Computed values

Q: What does PBE give for the (110) surface of PtCuAl4 in Cmme (6.6 Å film)?
A: The density of states within about 0.2 eV of the Fermi level is 0.376 states/eV per atom.

Task: estimate the PET-MAD-S 1.6 (machine-learned potential) result for YSc2InN4 in P2/m.
Answer: formation energy -1.57 eV/atom

Q: What does r2SCAN give for a two-dimensional (2D) nanosheet of FeI2 (iron(II) iodide) in P-3m1 (2-layer stack) (remark: not the ground state)?
A: The work function is 4.99 eV.

Q: What does vdW-DF-cx give for a two-dimensional (2D) nanosheet of P-gold(I) bromide (thickness 1 layer)?
A: The electron affinity is 3.60 eV.

Q: What does PBEsol give for the (11-20) surface of delta-WN in P-6m2 (5.7 Å film)?
A: The density of states within about 0.2 eV of the Fermi level is 0.332 states/eV per atom.

Task: estimate the r2SCAN result for a two-dimensional (2D) nanosheet of rhombohedral tungsten disulfide (3-layer stack) (remark: doubtful).
Answer: electron affinity 3.96 eV

Task: estimate the PET-OMat-S+D3(BJ) (machine-learned potential) result for In2GaAs2Sb in Cm.
Answer: elastic Debye temperature 233.8 K

Task: estimate the PBE result for NaLiTaNbO6 in R3 (remark: doubtful: it includes the strain energy of another functional's geometry).
Answer: formation energy -2.63 eV/atom